Calculated properties

rhombohedral As2SSe2 in R-3m was studied in LAK, where its hole mass (harmonic mean over directions) equals 0.727 m_e.